First-principles data

Q: What does PBEsol give for the band of the Si-O stretch of O bonded to Hf and Si (mixed with the Hf-O stretch of O bonded to Hf and Si; one mode per cell) at the reacting site before the step O-HfCl3* + Me2NNH2 → O-HfCl2(NHNMe2)* + HCl (earlier: HfCl4 binds at O-H and loses Cl as HCl) on α-cristobalite SiO2(101) surface with 4.9 single silanol groups per nm² (1.6 nm² per periodic cell) (remark: not checked against measurements)?
A: The IIR per cell (E ⊥ surface) is 400 km/mol.